Si(111) with a full monolayer of H in on-top sites, band of the Si-H stretch of SiH bonded to three Si (one mode per cell) at the reacting site before the step Si-H* + HfCl4 → Si-HfCl3* + HCl, 1.2 nm² per periodic cell; DFT (PBEsol) (remark: not checked against measurements; rough, from few k-points); infrared intensity (per cell, summed over both in-plane directions): 0.0 km/mol